DFT results

At the PBE+D3(BJ) level, monoclinic MoWReS<sub>6</sub> [Cm] shows a ΔE<sub>f</sub> of -0.77 eV atom⁻¹.
According to DFT-LDA, cubic ordered NaTa<sub>0.25</sub>Nb<sub>0.75</sub>O<sub>3</sub> [Im-3m] (remark: doubtful) has a hole effective mass m<sub>h</sub>* harmonically averaged over directions of 1.569 m_e.
At the optB88-vdW level, rhombohedral NiSnAs<sub>2</sub> [R3m] shows a mean density of states in a window of roughly ±0.2 eV centred on E<sub>F</sub> of 0.627 states/eV per atom and an average Fermi velocity of 5.129 10⁵ m/s.
According to DFT (PBE), In2GaSb3 [P3m1] has a lattice parameter a of 4.586 angstrom and a cell parameter along the c axis of 22.44 angstrom.